First-principles data

Calculations on Ni3VSe4 (#111) (+1% biaxial strain parallel to (001)) with WC yield an electronic density of states near the Fermi level (within about 0.2 eV) of 1.032 states/eV per atom.

Calculations on V3Al2 (P4/mbm) (at 10 GPa) with PBEsol yield an electronic density of states near the Fermi level (within about 0.2 eV) of 0.514 states/eV per atom.

Calculations on CuNiY (#51) (+2% biaxial strain parallel to (100)) with LDA yield an electronic density of states near the Fermi level (within about 0.2 eV) of 0.595 states/eV per atom, an elastic strain energy of 3.284 meV per atom and a mean biaxial stress (tension positive) of 1.751 GPa.

With r2SCAN+rVV10, we obtain for Pt3V (#59) an electronic density of states near the Fermi level (within about 0.2 eV) of 0.824 states/eV per atom and a relative energy E_rel (reference: Pm-3m structure) of 28.41 meV per atom.